| crystal | space group | case | observed | method | result |
|---|---|---|---|---|---|
| CdBeS₂ | Pna2₁, No. 33 | (1 2 0) face | - | r2SCAN+rVV10 | surface energy 0.64 J/m² |
| CsPt5SnTe2 | Cmmm | - | - | GGA-PBEsol | ρ_calc 11.90 g/cm3; formation energy with respect to competing phases 57 meV atom⁻¹; total DOS at the Fermi energy 0.30 per eV per atom |
| ZrSi3S8 | P21/c | - | - | r2SCAN+rVV10 | formation enthalpy -1.00 eV atom⁻¹ |
| ScGaO3 | R3c | - | - | HSE06 hybrid DFT | calculated min. direct gap 5.75 eV; calculated Eg^SOC 5.72 eV |
| Ca₉Bi₂Te₆ | P2₁/c, No. 14 | - | - | r2SCAN+rVV10 | formation enthalpy -1.64 eV atom⁻¹ |
| RbScI₃ | P6₃/mmc, No. 194 | - | - | HSE06 hybrid DFT | calculated min. direct gap 1.60 eV |
| Cu2O | I4/mmm | - | Cu2O (cubic, Pn-3m): formation enthalpy -168.6 kJ/mol | r2SCAN meta-GGA | formation enthalpy -0.34 eV atom⁻¹ |
| KBaLuH₆ | P6̄m2, No. 187 | (101̄1) face | - | r2SCAN+rVV10 | surface energy 0.45 J/m² |
| Ag4Ga3AlTe8 | P-4 | - | - | r2SCAN+rVV10 | formation enthalpy -0.33 eV atom⁻¹ |
| Mn₂Fe₂GeAs | Pmma, No. 51 | - | - | r2SCAN meta-GGA | B0 101 GPa |
| W₂Fe₃Si | P6₃/mmc, No. 194 | - | - | r2SCAN meta-GGA | maximum local magnetic moment 2.45 Bohr magnetons; spontaneous magnetization 1.13 T; abs(P(EF)) 11 %; min(E_non-FM) − EFM 16 meV per magnetic atom |
| YNb₂C₃ | C2/m, No. 12 | - | - | r2SCAN meta-GGA | magnetic moment 0.00 Bohr magnetons per atom |
| Mn₂CoGe | P4/nmm, No. 129 | - | - | r2SCAN meta-GGA | formation enthalpy -0.20 eV atom⁻¹ |
| Sr₃La₄Ge₁₃ | Cmcm, No. 63 | - | - | GGA-PBEsol | ρ_calc 6.07 g/cm3; formation energy with respect to competing phases 32 meV atom⁻¹; total DOS at the Fermi energy 0.43 per eV per atom |
| La₂Tm₃Ru₂ | P1̄, No. 2 | (1 0 1) face | - | r2SCAN meta-GGA | surface energy 0.95 J/m² |
| cesium monosilicide | I4̄2m, No. 121 | (1 0 1) face | - | r2SCAN+rVV10 | CBM depth below vacuum (semi-local functional) 0.55 eV; semilocal IP 2.06 eV |
| NaLiSnTe₂ | Pnma, No. 62 | - | - | r2SCAN+rVV10 | ρ_calc 4.64 g/cm3; formation energy with respect to competing phases 49 meV atom⁻¹; cohesive energy of the solid 3.00 eV atom⁻¹ |
| HfTiBC | Cmcm, No. 63 | - | - | r2SCAN meta-GGA | B0 227 GPa |
| ScTaW₂C₄ | Pnnm, No. 58 | single copper impurity atom | - | r2SCAN meta-GGA | enthalpy of dissolution per Cu atom 3.63 eV; Cu solution enthalpy at saturation 3.63 eV; Cu solute misfit volume ΔV 9.3 Å3; enthalpy of solution at saturation relative to that from the pure element 0.00 eV |
| Li10ZnGeSi4Te4Se12 | C2 | - | - | r2SCAN+rVV10 | average volume per atom 24.1 Å³ per atom |
| Ni7Pd5 | C2/m | - | - | r2SCAN meta-GGA | average volume per atom 12.7 Å³ per atom |
| TlLa15In15IrO48 | P1 | - | - | r2SCANh | calculated Eg^SOC 1.29 eV; ρ_calc 7.46 g/cm3; formation energy with respect to competing phases 13 meV atom⁻¹ |
| Cs₃Ti₁₀O₁₀N₅ | C2/m, No. 12 | - | - | r2SCAN meta-GGA | magnetic moment 0.00 Bohr magnetons per atom |
| ZnMnO₂ | Pna2₁, No. 33 | - | - | r2SCAN meta-GGA | ρ_calc 5.10 g/cm3; formation energy with respect to competing phases 17 meV atom⁻¹; cohesive energy of the solid 4.35 eV atom⁻¹ |